Calculated properties

r2SCAN meta-GGA run on MgC2 (P42/mnm, #136) finished: ΔH_f = 0.3 eV per atom; vs measured: formation enthalpy 21 kcal/mol (298 K)